Simulation summary

[PET-OMat-S (machine-learned potential)] monoclinic ordered PtGe0.5Si0.5 [Pm]: formation energy = -0.56 eV per atom
[MACE-MPA-0 (machine-learned potential)] zirconium carbosulfide MAX phase, nitrogen incorporated on the carbon sublattice, 1/8 substitution: substitution energy = -1.24 eV
[GGA-PBE] monoclinic barium nickel arsenide (BaNi2As2) [C2/m], (001) surface, film 11.9 angstroms in thickness: mean distance to the nearest neighbour = 2.518 Å, distance between the film's outermost nuclei = 10.82 Å, shortest distance between two atoms = 2.289 Å
[EAM (force field)] L12 Ag3Au(111) surface [Pm-3m], film 9.6 angstroms in thickness: surface energy = 0.94 J/m²
[r2SCAN+rVV10] B2CSe [R3m], sheet, 4 layers (remark: doubtful): electron affinity = 3.42 eV
[GGA-PBE] rock-salt ScN [Fm-3m], (001) surface, 4.5 Å film: ionization energy = 3.34 eV
[GGA-PBEsol] cubic strontium titanate [Pm-3m], niobium incorporated on the titanium sublattice, 1/8 substitution (remark: doubtful): net spin moment of the cell = 0.107 μB, largest spin moment on one atom = 0.025 μB
[LDA (VWN)] Au [Fm-3m], (111) surface, 7.1 Å film: density of states within about 0.2 eV of the Fermi level = 0.322 states/eV per atom
[LDA] LiFeP [P4/nmm] (remark: doubtful): density of states within about 0.4 eV of the Fermi level = 0.479 states/eV per atom
[GGA-PBEsol] orthorhombic titanium niobium silicide (TiNbSi4) [Amm2], germanium incorporated on the silicon sublattice (site 4 of 4), 12.5% Ge-doped: density of states within about 0.4 eV of the Fermi level = 0.412 states/eV per atom
[PBE+D3(BJ)] tetragonal tin monoxide, atomically thin sheet, 1L: cleavage energy = 0.55 J/m²
[HSE06@PBE] trigonal ordered Cd0.5Mg0.5Te(11-20) surface [P3m1], film 4.6 angstroms in thickness: calculated band gap = 3.24 eV